orthorhombic V$_{5}$Mn$_{6}$Si (vanadium manganese silicide) (No. 65), (010) surface plane, 12.0 Å film by DFT-PBEsol (remark: doubtful) → density of states within about 0.2 eV of the Fermi level 0.789 states/eV per atom, spin polarisation near the Fermi level -7.48 %, largest spin moment on one atom 1.255 μB
monoclinic intermetallic CaMg$_{5}$La$_{2}$ (No. 12), v$_{La}^{0}$, 32-atom cell by optB88-vdW → density of states within about 0.4 eV of the Fermi level 0.816 states/eV per atom
tetragonal VMo$_{2}$B$_{2}$ (vanadium molybdenum boride) (No. 127), (101) surface plane, 9.6 Å film by r2SCAN+SOC → work function 3.90 eV
orthorhombic RbNa$_{2}$As (rubidium sodium arsenide) (No. 59) by PET-MAD-S 1.6 (machine-learned potential) (remark: doubtful: it relaxed to a cell whose proportions differ from the given one's by over 8%) → formation energy -0.50 eV per atom